Simulation summary

crystal & space group & case & theory & remark & result \\
\hline
Y6C2N & C2/m & - & PET-MAD-S 1.6 (machine-learned potential) & - & formation energy per atom -0.75 eV per atom \\
tetragonal magnesium mercury zinc sulfide Mg$_{2}$HgZnS$_{4}$(100) slab & I$\bar{4}$2m, tetragonal & 5.7 Å thin film & WC & doubtful: it includes the strain energy of another functional's geometry & surface energy 1.00 J/m2 \\
tetragonal sodium bismuth oxide Na$_{3}$BiO$_{4}$ & I4/mmm, tetragonal & - & HLE16 & - & median of the optical transition energies 4.307 eV \\
rhombohedral MgSc$_{2}$Pd$_{4}$Sn intermetallic & R$\bar{3}$m, rhombohedral & neutral palladium vacancy (next to 3 Mg, 6 Pd, 4 Sc and 1 Sn), 32 atoms/cell & r²SCAN & - & near-Fermi-level density of states (DOS, window half-width ≈ 0.4 eV) 0.448 states/eV per atom \\